Q: What does DFT (r2SCAN) give for TiHf4NbC6 in P3m1?
A: The a is 3.229 Å and the unit-cell parameter c is 15.79 Å.

Task: estimate the DFT-PBEsol result for a neutral O_i center in Ca2Ag in #140 (24-site supercell).
Answer: N(E) within ~0.4 eV of E_F 0.703 states/eV per atom

Q: What does DFT (LDA) give for Ga substituting for Sn in Rb2SnAs2 in Ibam (10% Ga) (remark: doubtful: the moment doesn't fit the electron count, so bands are partly filled on this k-mesh)?
A: The net spin magnetisation per cell is 0.583 Bohr magnetons and the maximum local spin moment is 0.108 Bohr magnetons.

Task: estimate the DFT (LDA) result for a neutral Vac_Y center in MgY3Sc3Se8 in #166 (relative to the pure elements, supercell of 30 atoms) (remark: doubtful: it includes the strain energy of another functional's geometry).
Answer: E_form 2.39 eV

Q: What does DFT-PBEsol give for BaAg2Bi2 in #11?
A: The N(E) within ~0.2 eV of E_F is 0.369 states/eV per atom, the G_Hill is 18.41 GPa, the E_VRH is 49.52 GPa, the Poisson's ratio (Hill) is 0.345, the speed of sound (longitudinal, polycrystalline) is 2.926 km s⁻¹ and the speed of sound (shear waves, polycrystal) is 1.424 km s⁻¹.

Task: estimate the r2SCAN+D3(BJ) result for Sn substituting for In in Bi2Te3-type In2Te3 in R-3m (1 in 14).
Answer: energy of substitution 0.21 eV

Q: What does HSE03 give for a (100)-oriented surface of YbAu2Si2 in #139 (10.6 Å thick) (remark: doubtful: it includes the strain energy of another functional's geometry)?
A: The surface formation energy is 1.04 J/m2.

Task: estimate the LAK result for Nb substituting for Sb in SnSb2Te4 in R-3m (1 in 8).
Answer: net spin magnetisation per cell 2 Bohr magnetons and maximum local spin moment 1.583 Bohr magnetons

Q: What does hybrid DFT (HSE06) give for S substituting for Se (next to 3 Ba and 3 La) in BaLa2Se3 in P-3m1 (1 in 12)?
A: The energy of substitution is -0.11 eV.

Task: estimate the mTASK result for RbAgBr3 in #87.
Answer: N(E) within ~0.4 eV of E_F 0.208 states/eV per atom

Q: What does HSE12s give for BaIn3Bi2 in #12?
A: The N(E) within ~0.4 eV of E_F is 0.350 states/eV per atom.

Task: estimate the PBEsol+D3(BJ) result for a (100)-oriented surface of ordered AlP0.25As0.5Sb0.25 in #121 (14.4 Å thick).
Answer: calculated bandgap 0.29 eV

Q: What does hybrid DFT (HSE06) give for a Ti_Al center in 2H delafossite CuAlO2 (1/18 substitution)?
A: The calculated electronic gap between occupied and empty levels is 2.339 eV, the net spin magnetisation per cell is 1 Bohr magnetons and the maximum local spin moment is 0.753 Bohr magnetons.

Q: What does DFT (LDA) give for a (100)-oriented surface of Ir3Zn in #44 (5.4 Å thick)?
A: The work function φ is 4.87 eV.

Task: estimate the DFT-PBEsol result for a neutral Ar_i center in Nb4AlGeC2 in #187 (32-site supercell).
Answer: N(E) within ~0.4 eV of E_F 0.436 states/eV per atom

Task: estimate the optB88-vdW result for a Zn_Bi center (site 2 of 2) in Sr2Bi2O5 in #11 (1/8 substitution).
Answer: net spin magnetisation per cell 0.999 Bohr magnetons and maximum local spin moment 0.391 Bohr magnetons